First-principles data

Formula, Space group, System, Method, Remark, Surface energy per unit area [J/m2]
Li1 Mg1 Sn1(110) surface, "F-43m, no. 216", 9.0 Å thick layer, r2SCAN+D3(BJ), doubtful: it includes the strain energy of another functional's geometry, 0.6